crystal	space group	functional	formation enthalpy [eV/atom]
Y2In3Ga3Sb8	P3m1	PET-OMat-S (machine-learned potential)	-0.21